Computed values

We ran r2SCAN on r2SCAN+rVV10 geometries on a surface Cu atom (bonded to 9 Cu, and to C of the adsorbate; 0.1 Å above the adsorbate-free surface's top heavy atom; one of 2 alike) beside intact adsorbed tricarbonyl(1,3-cyclohexadiene)ruthenium on uncovered (111) face of copper (coverage 1.14 per nm²) (remark: at best metastable, as a reacted form is lower) and found that its Q_Bader of Cu (ground state) is 0.05 e, its net Bader charge of the core-ionized copper atom, core-hole charge included is 0.52 e and its spread of the Cu 2p3/2 initial-state shifts across like atoms (highest minus lowest) is 0.17 eV.